Simulation summary

AlN, vacancy–scandium complex (Vac_{Al}–Sc_{Al}), charge 0, spin 3/2, about Cs symmetry, nucleus: Sc with 4 N at 2.00 to 2.11 Å, part of the defect, 4.44 Å from the atom with the most spin
functional: hybrid DFT (HSE06)
remark: not checked against measurements
eQV_zz/h at the ⁴⁵Sc nucleus: -18.8 MHz
electric field gradient asymmetry parameter: 0.43

monoclinic ZrO2 in P21/c, Cl on O's site next to Sc on Zr's site, charge +1, spin 1/2, on the O site with 3 Zr at a mean 2.09 Å, about C1 symmetry, nucleus: Sc with 6 O at 2.01 to 2.30 Å and 1 Cl at 2.41 Å, part of the defect, 2.3 Å from the atom with the most spin
functional: hybrid DFT (HSE06)
remark: not checked against measurements; this charge is never the stable one; the sign means little, as η is near 1
eQV_zz/h at the ⁴⁵Sc nucleus: 18.5 MHz
electric field gradient asymmetry parameter: 0.94

monoclinic HfO2, yttrium–scandium complex (Y_{Hf}–Sc_{Hf}), charge -1, spin 1/2, about C1 symmetry, nucleus: Sc with 7 O at 2.06 to 2.26 Å, part of the defect, 2.15 Å from the atom with the most spin
functional: r2SCAN on HSE06 geometries
remark: not checked against measurements; this charge is never the stable one
eQV_zz/h at the ⁴⁵Sc nucleus: 6.94 MHz

MgO, scandium–boron complex (Sc_{Mg}–B_{Mg}), charge +1, spin 1/2, about Cs symmetry, nucleus: Sc with 6 O at 2.04 to 2.19 Å, part of the defect, 3.45 Å from the atom with the most spin
functional: PBEsol on HSE06 geometries
remark: not checked against measurements; the sign means little, as η is near 1
eQV_zz/h at the ⁴⁵Sc nucleus: 10.8 MHz

HfZrO4 in Pc, hydrogen–scandium complex (H_{i}–Sc_{Hf}), polar orthorhombic phase, Hf and Zr in alternate (001) planes, charge -1, spin 1/2, about C1 symmetry, nucleus: Sc with 7 O at 2.10 to 2.32 Å and 1 H at 2.36 Å, part of the defect, 3.77 Å from the atom with the most spin
functional: PBEsol on HSE06 geometries
remark: not checked against measurements; this charge is never the stable one
eQV_zz/h at the ⁴⁵Sc nucleus: -8.37 MHz

GaN, fluorine–scandium complex (F_{i}–Sc_{Ga}), charge 0, spin 1/2, about Cs symmetry, nucleus: Sc with 1 F at 1.94 Å and 4 N at 2.04 to 2.46 Å, part of the defect, 3.12 Å from the atom with the most spin
functional: hybrid DFT (HSE06)
remark: not checked against measurements; this charge is never the stable one
eQV_zz/h at the ⁴⁵Sc nucleus: -51.4 MHz
electric field gradient asymmetry parameter: 0.36